compound	space group	system	method	remark	result
Cs2AuP	Cmcm, no. 63	-	GGA-PBEsol	-	Voigt–Reuss–Hill shear modulus 6.56 GPa; Young's modulus E in the Hill approximation 17.69 GPa; Poisson's ratio (Hill) 0.349; speed of sound (longitudinal, polycrystalline) 2.139 km s⁻¹; transverse acoustic velocity vT in polycrystalline form 1.029 km s⁻¹; Debye temperature from elastic constants 107.2 K
Co2AlGe	Fm-3m	neutral Al-on-Co antisite, 32-atom cell	r²SCAN	doubtful	net magnetic moment of the simulation cell (spin only) 10.35 μB
Cs2RuCl4Br2	I4/mmm, no. 139	-	AM05	-	near-Fermi-level density of states (DOS, window half-width ≈ 0.4 eV) 0.474 states/eV per atom; spin polarization near EF -87.18 %; maximum site-projected spin moment 1.405 μB
Cs2Rb2HgBi2	R-3m	-	GGA-PBEsol	doubtful	hole effective mass (harmonic mean over directions) 1.036 m_0
ZnAl(100) surface	P4/nmm, no. 129	7.0 Å thick film	optB88-vdW	-	electron work function 4.17 eV
chalcopyrite CdSiAs2	-	Cd-site Mo, 1/8 substitution	PBEsol+DMFT	-	maximum long-time d-shell magnetic moment in the paramagnetic phase 0.818 μB; max. instantaneous d moment 1.785 μB
Cu3Ga3Se2Te4	Cc, no. 9	neutral vacant Ga site (next to 3 Se and 1 Te), 24-atom cell, chemical potentials of the pure elements	optB88-vdW	doubtful: it includes the strain energy of another functional's geometry	energy of formation 1.77 eV
Hf2FeSi2	C2/m, no. 12	Si-site As (next to 1 Fe, 7 Hf and 1 Si), 1/12 substitution	PET-MAD-S 1.6 (machine-learned potential)	-	energy of substitution -0.09 eV
MgCd2SSe2	Cm, no. 8	Se-site Br (site 4 of 4), 1/12 substitution	r²SCAN	-	unit cell dimension a 15.65 Å; b-axis lattice constant 4.255 Å; cell length c 10.18 Å; average bond length at the dopant site (4 nearest neighbors) 2.875 Å; relative variation of the volume per atom 1.886 %
zincblende GaN	F-43m, no. 216	Ga-site Ir, 1/16 substitution	GGA-PBEsol	-	calculated occupied-unoccupied gap 0.000 eV
YPt4Ga2Al	R-3m, no. 166	Al-site Si, 1/4 substitution	GGA-PBEsol	-	energy of substitution 0.63 eV
MgMnAu2	Fm-3m	(110) surface, 4.5 Å film	GGA-PBEsol	doubtful: the result may have an error that comes from the set-up or the analysis	maximum site-projected spin moment 4.013 μB
Mo3P	C2, no. 5	P-site S, 1/8 substitution	HSE	-	near-Fermi-level density of states (DOS, window half-width ≈ 0.4 eV) 0.555 states/eV per atom
Cd2ZnSSe2	Pm, no. 6	neutral vacant Zn site (next to 2 S and 2 Se), 48-atom cell, chemical potentials of the pure elements	PET-OMat-S+D3(BJ) (machine-learned potential)	-	energy of formation 2.61 eV
PtNi5Al6(010) surface	Cmmm, no. 65	6.2 Å thick film	HSE	doubtful: it includes the strain energy of another functional's geometry	surface energy 1.74 J/m2
AgZn2AlSe4	I-42m	(100) surface, 14.4 Å film	HSE	-	calculated minimum direct band gap 2.009 eV